Task: estimate the HSE06 on r2SCAN geometries result for an O atom (bonded to 1 Ga and 3 Zn; 3.27 Å from the defect) at an O vacancy holding two H (charge 0; as two H on metals; the missing O was bonded to 2 Ga and 1 Zn; nearest metals Ga at 1.7 Å, Zn at 1.9 Å, Ga at 2.9 Å, Zn at 3.4 Å and Zn at 3.6 Å) in amorphous Ga-Zn-O with Ga:Zn = 1:5 (remark: such values missed their lab check; a learned potential made the glass; includes a lasting rearrangement of the glass).
Answer: ¹⁷O C_Q -2.11 MHz

Q: What does HSE06-D3(BJ)//r2SCAN+rVV10 give for the reaction N-SiH2(NEt2)* + N → N-SiH(NEt2)* + NH (hydrogen abstraction by a radical; following N-H* + SiH2(NEt2)2 → N-SiH2(NEt2)* + HNEt2; the grafted Si is bonded to one NH of the surface) on β-Si3N4(0001) with respective NH2 and NH surface densities of 6.0 and 6.0 nm⁻² (1.50 nm² cell)?
A: The E_LUMO − E_vac of the slab after reaction, with any gaseous byproduct removed is -1.54 eV.

Q: What does r2SCAN+rVV10 give for a free-standing (011) film of 8 cation layers cut from non-polar orthorhombic (Pbcn) ZrO2 (indexed on a 5.0 × 5.6 × 5.2 Å cell, with 3 H2O taken up on each face per 38 Å² cell) (remark: not checked against measurements; the Pbcn crystal isn't quite a minimum; sensitive to the arrangement of H)?
A: The mean bond distance of OH bridging 2 cations on the side with the lower vacuum level is 2.20 Å, the mean Bader charge on OH coordinated to 2 cations on the lower-vacuum-level side is -0.71 e, the average bond length of H2O bonded to 1 cation on the surface with the lower vacuum level is 2.35 Å and the avg. Bader charge of 1-fold cation-coordinated H2O on the slab face with lower E_vac is -0.01 e.

Q: What does B2GP-PLYP-D3(BJ)//ωB97X-D3(BJ) give for gaseous c-C5H10 (name: cyclopentane)?
A: The vertical ionization potential is 11.19 eV and the adiabatic ionization potential is 10.09 eV.

Task: estimate the PBE0-D3(BJ)/SMD//B3LYP-D4 result for the cleavage of the Si–O bond by aqueous NH2O⁻ in the SiF3-OSi(OH)3 cluster model of SiO2 (3 further explicit waters, etchant at 1 mol/L, associative path) (remark: this method missed its lab check).
Answer: activation free energy at 25 °C (largest rise from the reactants or any earlier minimum, on or off the pathway) 59.7 kJ mol⁻¹ and log10 of the Eyring rate constant per bond (s⁻¹) at 25 °C and 1 M etchant 2.3

Q: What does PBE0-D3(BJ) give for the gas-phase reaction BH2(iBu) → BH2 + iBu?
A: The reactant B-C distance to the leaving group is 1.548 Å, the total Wiberg-Mayer bond order to the dissociating ligand is 1.08, the relaxed force constant of the breaking bond is 384 N/m, the Bader charge of the leaving ligand in the reactant is -0.65 e and the unrelaxed electronic dissociation energy is 487 kJ mol⁻¹.

Task: estimate the r2SCAN+rVV10//rev-vdW-DF2 result for SiH3N(CH3)2 on Si-terminated NiSi2(111) (remark: the same calculation in rev-vdW-DF2 missed its lab check on binding energies).
Answer: Gibbs adsorption energy within the harmonic approximation at 200 °C and 10 Pa 0.36 eV, Gibbs adsorption energy within the harmonic approximation at 300 °C and 10 Pa 0.63 eV and Gibbs adsorption energy within the harmonic approximation at 400 °C and 10 Pa 0.91 eV

Task: estimate the r2SCAN (VASP) result for Sb_Ga at the (111) intrinsic stacking fault in GaP (F-43m) (charge 0).
Answer: relaxation volume at a bulk-like site far from the fault plane 17.9 Å3

Q: What does r2SCAN give for C_Si in quartz (SiO2) (P3_221) (net spin 1 μB at charge -1 and 0 μB at charge -2) (remark: it has rearranged away from the named sites; one charge is never the lowest (negative U); the same atoms are lower as another defect; this method missed its lab check)?
A: The E(-1/-2) - E_VBM is 6.42 eV and the E_CBM - E(-1/-2) is 0.19 eV.

Q: What does harmonic transition-state theory on RPBE//rev-vdW-DF2 give for the reaction Rh(acac)(CO)2* + H* → Rh(CO)2* + Hacac* on Rh(211) (Hacac: acetylacetone (enol), acac: acetylacetonate)?
A: The log10 of the forward rate constant in s⁻¹ at 200 °C, per site at unit coverages is 6.0, the log10 of the forward rate constant in s⁻¹ at 300 °C, per site at unit coverages is 7.2, the log10 of the forward rate constant in s⁻¹ at 400 °C, per site at unit coverages is 8.1 and the lg(k_rev/s⁻¹) at 300 °C, site-normalised, unit coverages is 7.6.

Q: What does r2SCAN + Landauer transport give for copper in the core of the Σ = 19 (116)[1-10] symmetric tilt CSL boundary in bcc molybdenum (substituting for Mo, 1.63 solute atoms per nm²) (remark: this method missed its lab check on pure metals' clean boundaries; may not be converged)?
A: The increase in resistance-area product over the clean boundary is -0.049 fΩ m², the resistance–area product (RA) is 0.801 fΩ m², the mean electron reflection probability is 49.7 % and the Landauer conductance divided by cross-sectional area is 0.6203 ×10¹⁵ S/m².

Task: estimate the r2SCAN+rVV10 result for ZrCl4 on bare TiN(111) (Ti termination) (coverage 1.08 per nm², intact) (remark: partly dissociated, with a bond stretched by over 18%; may include a change of the slab's magnetic state; the slab's magnetism is unchecked; the slab's magnetism is probably much exaggerated; at best metastable, as a reacted form is lower in r2SCAN+rVV10).
Answer: shortest bond length between an Zr atom of the adsorbate and an Ti atom of the surface 2.55 Å, shortest bond length between an Cl atom of the adsorbate and an Ti atom of the surface 2.46 Å and largest Zr-Cl bond length change upon adsorption 0.497 Å

Experiment gives Si (Fd-3m) a defect level above the valence band of 0.31 eV (for Zn, first acceptor state).
Task: estimate the DD-r2SCAN result for Zn_Si in c-Si (in its lowest form at each charge) (remark: the spin is unsure).
Answer: acceptor ionization energy (0/-1) 0.30 eV, rate of change with pressure of ET − EV for the (0/-1) level -4 meV/GPa and pressure derivative of the (0/-1) level depth below the conduction-band minimum -13 meV/GPa

Q: What does ωB97M-V/SMD//B3LYP-D4 give for the aqueous cleavage of the Si-N bond of SiH(NH2)2-NHSiH3 (a cluster model of hydrogen-rich nitride or polysilazane) by F⁻ (3 further explicit waters, etchant at 1 mol/L, associative path) (remark: this method missed its lab check)?
A: The Gibbs energy change ΔG for forming the prereaction complex from the separated reactants at 25 °C is 26.9 kJ mol⁻¹, the activation free energy from the separated reactants to the first transition state (Si–F bond formation) at 25 °C is 50.5 kJ mol⁻¹, the ΔG of the first intermediate (adduct) vs. separated reactants at 25 °C is 35.2 kJ mol⁻¹, the free energy of the hydrogen-transfer transition state TS2 with respect to the isolated reactants at 25 °C is 66.4 kJ mol⁻¹, the relative Gibbs energy of the adduct INT2 (25 °C, separated reactants as zero) is 64.7 kJ mol⁻¹ and the Gibbs free energy of TS3 (Si-N bond cleavage) relative to the separated reactants at 25 °C is 69.1 kJ mol⁻¹.

Q: What does B2GP-PLYP-D3(BJ)//ωB97X-D3(BJ) give for gaseous In(OAc) (name: (acetato)indium) (remark: not checked against measurements)?
A: The vertical ionization potential is 8.99 eV, the adiabatic ionization potential is 8.84 eV, the vertical electron affinity EA_v is 0.11 eV, the EA_adiab is 0.19 eV and the vertical photodetachment energy of the anion is 0.35 eV.

Q: What does HSE06 give for Cl_O in amorphous In-Ga-Zn-O (In:Ga:Zn = 1:1:4) (at an O site originally bonded to Zn at 1.97 Å, Zn at 1.97 Å, In at 2.08 Å, In at 2.48 Å) (remark: a learned potential made the glass; not checked against measurements; one site in one model; includes a lasting rearrangement of the glass)?
A: The ΔE for filling V_O with ½Cl2 (q = 0 → +1, EF = E_CBM, negative if favorable) is -1.76 eV and the ΔE for filling V_O with ½Cl2 (q = +2 → +1, EF = E_CBM, negative if favorable) is -2.09 eV.

Q: What does r2SCAN+rVV10//rev-vdW-DF2 give for the reaction CH2C(C)C* + O* → CHC(C)C* + OH* on the Ru(10-15) surface (remark: not checked against measurements)?
A: The reaction energy relative to isolated adsorbed species, without coadsorbate interactions is 1.05 eV.

Task: estimate the optB88-vdW//r2SCAN+rVV10 result for the reaction O-H* + MoO2Cl2 → O-MoO2Cl* + HCl at a full inhibitor layer of (dimethylamino)trimethylsilane (bound by SiMe3(NMe2) + H* → SiC3H9* + C2H7N; 2.5 per nm²) on amorphous Si2N2O functionalized with NH2 at 1.7/nm², OH at 3.4/nm² and NH at 3.4/nm² (1.18 nm² cell) (remark: not checked against measurements; its edge-sharing tetrahedra may be unusually reactive; one patch of a glass that a learned potential made; the slab has a lower form).
Answer: apparent barrier (transition state vs. separated reactants) 0.91 eV, ΔE‡ (from the adsorbed state) 1.46 eV, E(adsorbed products) − E(separated reactants) 0.79 eV and energy of the separated products relative to the separated reactants 0.47 eV

Q: What does r2SCAN+rVV10 give for the reaction 2 Bi (top layer) → Bi2(g) + a dimer vacancy (desorption of a group V dimer) at the two atoms of one dimer (bare Bi and bare Bi) on clean Si(001)-2×1, strained by −3.0% in its plane, with its top layer of Bi (2.22 nm² cell) (remark: not checked against measurements; for the first to leave a perfect terrace)?
A: The ΔE_rxn (separated products) is 2.36 eV.

Q: What does a collision-limit estimate on ωB97M-V//PBE0-D3(BJ) give for the gas-phase reaction Cr(CO)5(NMe3) → Cr(CO)5 + NMe3 (remark: not checked against measurements)?
A: The log10 k∞ (s⁻¹), upper bound, 200 °C is 6.5, the log10 k∞ (s⁻¹), upper bound, 300 °C is 8.8 and the log10 k∞ (s⁻¹), upper bound, 400 °C is 10.4.

Task: estimate the r2SCAN+rVV10 result for a rearranged form of hydroxylated hexagonal La2O3(0001), with OH, after adsorbing 5.0 HF per nm² (1.20 nm² cell) (remark: a rebuilt layer, which a real surface needn't reach).
Answer: initial-state mean Bader charge of the surface oxygen atoms that go on to bond 1 added H -1.39 e, average Bader charge on surface O atoms with 1 added H, after surface modification -1.36 e, pre-modification average O–La back-bond distance (bonds that remain unbroken) at surface O sites that bind 1 added H 2.580 Å and mean O–La back-bond length after modification, intact back bonds of surface O bonded to 1 added H 2.731 Å

Task: estimate the r2SCAN ΔSCF result for N_O in β-Ga2O3 (charge -1, on the O site with 4 Ga at 1.87 to 2.07 Å, atom: Ga with 1 N at 1.85 Å and 3 O at 1.87 Å, 1.8 Å from the defect) (remark: such values missed their lab check, which had only other elements).
Answer: Ga 2p binding energy shift with respect to the corresponding site in the pristine bulk -0.90 eV, Ga 2p XPS chemical shift vs. the mean of all gallium sites in the defect-free crystal -0.86 eV, initial-state contribution to the Ga 2p core-level shift relative to the same site in the perfect crystal -0.75 eV and screening contribution to the Ga 2p binding-energy shift with respect to the corresponding site in the pristine crystal -0.15 eV

Q: What does LAK on r2SCAN geometries give for a Ga atom (neighbours O at 1.81, 1.83, 1.87 and 1.90 Å; nearest metal Zn at 3.05 Å; 4.19 Å from the defect) at an O vacancy (charge +1; the missing O was bonded to 2 Ga and 1 Zn; nearest metals Ga at 1.6 Å, Zn at 2.6 Å, Ga at 2.7 Å, Ga at 3.1 Å and Zn at 3.2 Å) in amorphous Ga-Zn-O with Ga:Zn = 1:1 (remark: a learned potential made the glass; this form is never the stable one in HSE06)?
A: The s-projected atomic spin population (PAW sphere) is 0.005 electrons, the p-projected spin density integrated over the atomic PAW sphere is 0.006 electrons and the local d spin magnetization in the PAW sphere is 0.002 electrons.

Q: What does B2GP-PLYP-D3(BJ)//ωB97X-D3(BJ) give for the gas-phase dissociative ionization e⁻ + APTES → Si(OEt)3⁺ + NH2CH2CH2CH2 + 2 e⁻ (parent molecule: (3-aminopropyl)triethoxysilane) (remark: not checked against measurements)?
A: The thermochemical threshold at 0 K is 9.68 eV.

Task: estimate the HSE06 on r2SCAN geometries result for an In atom (bonded to 5 O; 3.64 Å from the defect) at an O vacancy (charge +2; the missing O was bonded to 3 In; nearest metals In at 2.5 Å, In at 2.7 Å, In at 2.8 Å, In at 2.9 Å and In at 3.6 Å) in amorphous In2O3 (remark: such values missed their lab check, which had only other elements; a learned potential made the glass).
Answer: ¹¹⁵In C_Q 193 MHz

Task: estimate the rev-vdW-DF2 result for SiCl3OC(CH3)(CHC(CH3)(O))* → acac* + SiCl3* on the Si-terminated IrSi(011) surface (b < a < c) (acac: acetylacetonate) (remark: this method missed its lab check; a lower, chelated state may have been missed).
Answer: barrier height from the adsorbed reactant to the transition state 1.74 eV

Task: estimate the RPBE//rev-vdW-DF2 result for the surface reaction H2* + F* → HF* + H* on the Al-terminated RuAl(100) surface (remark: not checked against measurements).
Answer: reaction energy relative to isolated adsorbed species, without coadsorbate interactions 1.55 eV

Q: What does ωB97M-V without VV10//ωB97X-D3(BJ) give for gaseous Se(OH)(OiPr) (name: hydroxo(isopropoxo)selenium)?
A: The permanent electric dipole moment is 0.57 D.

Q: What does DD-RSH-CAM give for Ru_i in α-quartz GeO2 (P3_121) (remark: a lower state may be missing; less sure for a partly filled d or f shell; the host's gap may be too wide; this method missed its lab check)?
A: The E(+3/+2) - E_VBM is 3.47 eV, the E_CBM - E(+3/+2) is 5.20 eV, the E(+2/0) - E_VBM is 5.84 eV and the E_CBM - E(+2/0) is 2.83 eV.

Q: What does HSE06 on r2SCAN geometries give for an O atom (bonded to 1 In and 2 Ga; 3.41 Å from the defect) at an O vacancy holding two H (charge 0; as two H on metals; the missing O was bonded to 2 Ga and 1 Zn; nearest metals Ga at 1.9 Å, Zn at 1.9 Å, Ga at 2.2 Å, Ga at 2.8 Å and In at 3.6 Å) in amorphous In-Ga-Zn oxide (In:Ga:Zn = 2:1:1) (remark: such values missed their lab check; a learned potential made the glass; includes a lasting rearrangement of the glass)?
A: The ¹⁷O C_Q is 5.58 MHz.

Task: estimate the r2SCAN-D4/SMD//B3LYP-D4 result for the wet-chemical oxidation of silicon by an aqueous HF/H2O2 mixture as modeled at the Si-Si bond of the Si(OH)3-SiH3 cluster (3 further explicit waters, etchant at 1 mol/L, its parts already together, multistep oxidation) (remark: this method missed its lab check; the change with temperature is unreliable).
Answer: log10 of the pseudo-first-order Eyring rate constant per bond in s⁻¹ at 80 °C and 1 mol/L preassociated etchant 3.1

Task: estimate the HSE06 + Boltzmann transport with a constant mean free path result for RhP3 (Im-3) (r2SCAN structure) (remark: the same calculation in r2SCAN missed its lab check; its Fermi surface is small, so slight doping could change this greatly; the mean Hall coefficient's sign depends on the scattering that is assumed).
Answer: weak-field ordinary Hall coefficient at 295 K 329 ×10⁻¹⁰ m³/C